* amorphous AlOF (a-AlOF), ligand transfer F* + AlCl2(CH3) → Cl* + AlFCl(CH3), which hands Cl to a top Al atom (originally bonded to 4 F and 2 O), simulation cell with a 1.39 nm² cross-section parallel to the surface: r2SCAN+rVV10 (remark: not checked against measurements; one site of one small amorphous model; the starting site has a lower form) energy of the deepest well located, relative to the separated reactants -2.12 eV, ΔEr from the lowest-energy bound state found to the separated products 2.21 eV
* gas-phase ligand exchange between MoH(O)2Cl and SiH4 to form MoH2(O)2 and SiH3Cl: transition-state theory with Eckart tunneling on ωB97M-V//ωB97X-D3(BJ) (remark: not checked against measurements) log10 of the reaction efficiency k/k_coll at 100 °C in the high-pressure limit -16.2, log10 of the reaction efficiency k/k_coll at 200 °C in the high-pressure limit -13.6, log10 of the reaction efficiency k/k_coll at 300 °C in the high-pressure limit -12.0, log10 of the reaction efficiency k/k_coll at 400 °C in the high-pressure limit -10.8
* CH3C(CH2)NCH2 adsorbate on a Ni/Si-terminated NiSi(010) slab (bulk axes b < a < c): r2SCAN+rVV10//rev-vdW-DF2 (remark: the same calculation in rev-vdW-DF2 missed its lab check on binding energies) Gibbs adsorption energy within the harmonic approximation at 200 °C and 10 Pa -2.49 eV, Gibbs adsorption energy within the harmonic approximation at 300 °C and 10 Pa -2.19 eV, Gibbs adsorption energy within the harmonic approximation at 400 °C and 10 Pa -1.89 eV
* fluorine interstitial close to the amorphous Al2O3/amorphous InGaZn4O7 interface, 0.9 Å into the amorphous Al2O3 from interface 1, bonded to 1 Al + 1 Ga + 1 Zn at charge -1: r²SCAN (remark: one site in one model; shallow levels aren't counted) stable charge state q for any EF in the a-InGaZn4O7 gap -1 e
* aqueous-phase [TeO(H2PO4)2(OH)3]−, octahedral, singlet, ligand bound by 2 phosphoryl O, protonated at phosphoryl O ×4; ligand, in any protonation state: phosphate: B3LYP-D4/C-PCM with 12 explicit outer waters (remark: a species may have a lower form) Te–O(ligand phosphoryl) bond distance (mean) 2.066 angstrom, ⟨r(Te–O_oxo)⟩ 1.903 angstrom, ⟨r(Te–OOH)⟩ 1.938 angstrom, total number of HBs donated to the outer solvating waters 4, no. of H-bonds accepted from outer H₂O 7
* gallium antimonide-I, substitutional tantalum impurity at the gallium site, charge state 0, 2 unpaired spins: r²SCAN Ta displacement from the ideal lattice site 0.00 angstrom
* non-crystalline Al2O3 layer over a non-crystalline SiO2 underlayer, Al atom (bonded to 4 O at 1.75 to 1.91 Å; 3.1 Å from the defect's centre; 1.8 Å into the amorphous Al2O3 from the interface) at an O vacancy with added 2 H (charge +4; 2.0 Å into the amorphous Al2O3 from the interface) in a stack: r2SCAN ΔSCF on HSE06 geometries (remark: atoms' shifts narrowly missed their lab check; one small model of the interface; includes a wider rearrangement of the stack; an unsure alignment; atoms move off their sites; the passivant doesn't stay bonded at the defect; the frozen core made Al's shifts 12% off in test molecules) EB − ⟨EB⟩ for Al 2p (average taken inside the amorphous Al2O3 without the defect) 2.90 eV
* 6-atom Al cluster on bare C54-TiSi2(001), lowest-energy structure found, unreacted with the surface: PBEsol (remark: the same calculation in r2SCAN+rVV10 missed its lab check; a larger cell may hold a lower, longer shape; rests on an intact structure that is metastable against reacting with the surface; the thin slab distorts; the surface is metastable, as it has a lower form) Eb = [n E_adatom/slab − E_cluster/slab − (n − 1) E_slab]/n 0.47 eV, single-atom removal energy, referenced to an isolated adatom on the surface 0.57 eV
* In-Zn-O in the amorphous phase (In:Zn at. ratio 1:3), Zn atom (bonded to 4 O; 3.96 Å from the defect) at an O vacancy with one H 3.4 Å away (charge -1; as H on metal; the missing O was bonded to 4 Zn; the metals nearest to the vacant site are In at 1.8 Å, Zn at 1.9 Å, Zn at 1.9 Å, Zn at 2.7 Å and Zn at 3.1 Å): r²SCAN (remark: not checked against measurements; a learned potential made the glass; it may ionize in a larger cell; metals trap two of the electrons, and in HSE06 such forms are almost never as stable as charge +1; without the cell's charged background, about 0.2 eV higher per unit of positive charge; with the core hole its sign may differ) initial-state Zn 1s core-level shift (CLS) from the mean Zn binding energy in the defect-free film -0.26 eV, change in the atom's initial-state Zn 1s binding energy on introducing the defect 0.06 eV
* zinc-blende GaAs (space group F-43m), Si on As's site next to a vacancy of As, charge +1, spin 1/2, about Cs symmetry, nucleus: Ga with 4 As at 2.45 to 2.47 Å, 4.02 Å from the atom with the most spin, mean of 2 alike: HSE06 (remark: this charge is never the stable one) Voronoi spin population of the atom 0.016 electrons, local s-channel spin population (PAW-sphere projection) 0.004 electrons, spin-up minus spin-down p occupation in the atom's PAW sphere 0.008 electrons, d-orbital spin population in the atom's PAW sphere 0.002 electrons
* zinc-blende ZnSe (space group F-43m), substitutional copper impurity at the zinc site, ground-state configuration in each charge state: r²SCAN (remark: not checked against measurements) isotropic elastic dipole in charge state -1 with the Fermi level at the VBM (positive for lattice expansion) -2.2 eV
* cubic indium oxide, pair made of a substitutional silicon impurity at the indium site and a substitutional molybdenum impurity at the indium site, charge +2, C1 symmetry, further mode above the host's phonon bands: the highest of 2, largest on an O with 3 In as neighbours: r²SCAN vibrational frequency in the harmonic approximation 666 cm-1
* O-covered Pt(111) (0.25 ML, fcc sites, 2×2), C atom (in C5H5Ru; bonded to H, 2 C and Ru; one of 5 alike) of the adsorbed product of the step RuCp2 → Ru(C5H5)* + C5H5*, coverage = 0.94/nm2: RPBE ΔSCF on r2SCAN+rVV10 geometries (remark: not checked against measurements; the program warned about the relaxation's electronic state; the product may have lower forms) work-function-corrected C 1s BE shift (adsorbate-free surface Φ added) relative to C bonded to H, 2 C and Ru in gas-phase Ru(C5H5)2 0.10 eV
* wurtzite aluminum nitride (space group P63mc), pair made of a substitutional magnesium impurity at the aluminum site and a substitutional hafnium impurity at the aluminum site, charge +1, spin 1/2, about Cs symmetry, nucleus: Mg with 4 N at 1.99 to 2.18 Å, part of the defect, 2.18 Å from the atom with the most spin: DD-PBE0 on HSE06 geometries ²⁵Mg nuclear quadrupole coupling constant 18.9 MHz, Voronoi spin population of the atom 0.028 electrons
* Ge(110) surface with its remaining dangling bonds terminated by H, reaction I* + H* → HI(g) (recombinative desorption) at two bonded surface atoms (Ge-I and Ge-H), cell cross-section 1.36 nm² parallel to the surface: HSE06-D3(BJ)//r2SCAN+rVV10 with a CCSD(T) cluster correction (remark: not checked against measurements) reaction energy ΔEr to the isolated products 2.50 eV, energy of reaction to the adsorbed products (desorption not included) 2.05 eV, desorption energy of the volatile product 0.44 eV
* interstitial H in amorphous In-W-Zn oxide (In:W:Zn = 3:1:2), 155-atom sample no. 4, Fermi level at the conduction band minimum, against ½H2: HISS (remark: a learned potential made the glass; not checked against measurements; includes a lasting rearrangement of the glass) most-stable-site formation energy (charge -1, OH plus two adjacent trapped electrons) -0.71 eV
* lead-doped GaAs (F-43m) with a dopant concentration of 6.9×10²⁰ atoms/cm³ (3.12% of the gallium replaced), periodic array of neutral dopants, at the undoped r2SCAN lattice, no spin-orbit coupling: LAK on r2SCAN geometries (remark: not checked against measurements; its carriers are neither clearly free nor bound; the conduction band edge is ill-defined) shift upon doping of the lowest component of the split minority-spin CBM -0.229 eV, spectral weight of the lowest component of the split conduction band minimum in the minority-spin channel 31 %, doping-induced energy shift of the second-lowest CBM sublevel, minority spin 0.024 eV, CBM spectral weight in the second lowest of its split levels (minority spin) 67 %
* H interstitial in amorphous In-Hf-O (In:Hf = 5:1), 155-atom supercell, sample 6, EF at the CBM, referenced to ½H2: DD-PBE0 (remark: a learned potential made the glass; not checked against measurements) E_f at the most stable site (q = +1) -1.06 eV, defect formation energy at the lowest-energy site (q = -1, only the hydride counted for q = -1) 0.63 eV
* the reaction WO2Cl2* → WO2Cl* + Cl* on Si-terminated tetragonal WSi2(112) precovered with 18.5 W per nm², 1.24 nm² cell: harmonic transition-state theory on optB88-vdW//rev-vdW-DF2 (remark: the same calculation in rev-vdW-DF2 missed its lab check on clean surfaces' barriers; the surface itself rearranges; an adsorbed state may be short-lived; it may split as it lands; the layer is metastable; may be too fast, as any rise to the separated fragments isn't counted) log10 of the forward rate coefficient in s⁻¹ at 200 °C 9.1, log10 of the forward rate coefficient in s⁻¹ at 300 °C 9.8, log10 of the forward rate coefficient in s⁻¹ at 400 °C 10.3
* amorphous oxide with a metal composition of In:Ga:Zn = 1:1:2, O atom (bonded to 2 In and 2 Zn; 2.84 Å from the defect) at interstitial H (charge -1; as a hydroxyl; nearest metals Zn at 2.5 Å, Zn at 2.5 Å, Zn at 2.7 Å, Ga at 2.8 Å and In at 3.1 Å): r²SCAN (remark: such values missed their lab check; a learned potential made the glass; it may ionize in a larger cell; metals trap two of the electrons, and in HSE06 such forms are almost never as stable as charge +1; includes a lasting rearrangement of the glass; the sign means little, as η is near 1) oxygen-17 quadrupolar coupling C_Q -1.68 MHz, EFG tensor asymmetry 0.93
* rhombohedral perovskite lanthanum aluminate, pair made of a hydrogen interstitial and a substitutional hafnium impurity at the aluminum site, charge 0, C1 symmetry, local vibrational mode: the 3rd highest of 3 found about its light atoms: PBEsol at r2SCAN's lattice vibrational frequency in the harmonic approximation 1139 cm-1
* hydroxylated m-HfO2(-111) slab with 2.3 singly coordinated and 2.3 bridge-bonded OH groups per nm² of surface, Cl atom (bonded to Hf of the surface) of reacted WCl6 (split into Cl5W (on Hf and O) and Cl (on Hf)), coverage = 0.76/nm2: r2SCAN ΔSCF on r2SCAN+rVV10 geometries (remark: its lab check passed, but had no case like this; other products may be lower) Cl 2p3/2 core-level binding energy (CLBE, from the surface's pre-adsorption vacuum level, aligned to one measured peak) 202.74 eV
* MgZnO2 (space group Pmc21), substitutional carbon impurity at the oxygen site, ordered alloy, Wyckoff position 2a, neighbors: 2 Mg + 2 Zn, mean distance 1.98 Å: HSE06 maximum stable charge state 6 e, lowest stable defect charge state -1 e
* rearranged form of α-cristobalite SiO2(101) with NH2, after adsorbing 1.2 HCl per nm², removal of one surface atom as H2O(g), 1.63 nm² cell: rev-vdW-DF2//r2SCAN+rVV10 (remark: not checked against measurements; an upper bound; the surface is metastable, as it has a lower form) minimum removal energy over the sites sampled, any ligands coming from the surface 3.88 eV